Simulation summary

| formula | case | method | remark | ΔE(molecule → 2 OH) [eV] |
|---|---|---|---|---|
| one added water molecule (whole or as two hydroxyls) in amorphous InGaZnO4 of low density (5.53 g/cm³) | mean over sites beside voids | HISS | a learned potential made the glass; not checked against measurements, and a related check on crystals missed | -0.45 |